crystal; case; method; remark; E_seg,min (from a bulk Mo substitutional site, negative if bound) [eV]
Sn at the Σ11 (113) symmetric tilt grain boundary about [1-10] in bcc Mo; one impurity atom per 0.99 nm²; RPBE; the same calculation in r2SCAN missed its lab check; -1.27